{"compound": "wurtzite AlN", "space_group": "P63mc", "system": "Mn on Al's site, charge -1, spin 5/2, about C3v symmetry, nucleus: Al with 4 N at 1.84 to 1.91 Å, 3.08 Å from the atom with the most spin, mean of 3 alike", "method": "DD-PBE0 on HSE06 geometries", "remark": "the isotropic part lacks core polarization", "isotropic hyperfine parameter a for ²⁷Al [MHz]": 1.92, "²⁷Al anisotropic hyperfine constant b (A∥ = a + 2b) [MHz]": 0.59}